First-principles data

monoclinic Mo10Si5P [#5], neutral Si monovacancy (next to 8 Mo and 2 P), 32 atoms per supercell by r2SCAN meta-GGA => density of states within about 0.4 eV of the Fermi energy 0.642 states/eV per atom
monoclinic Pb2Sn2HgS5 (010) surface [#8], 6.2 Å thick by DFT (PBEsol) => surface energy σ 0.4 J/m^2
tetragonal Nb5Te4 [#87], Zn replacing Nb (12-fold site), 1 out of 25 by DFT (PBEsol) (remark: doubtful: it relaxed to a cell whose proportions differ from the given one's by over 8%) => substitution energy 1.5 eV
monoclinic Y3Sc2 (001) surface [#15], 4.1 Å thick by DFT-LDA (remark: doubtful: it includes the strain energy of another functional's geometry) => surface energy σ 1.4 J/m^2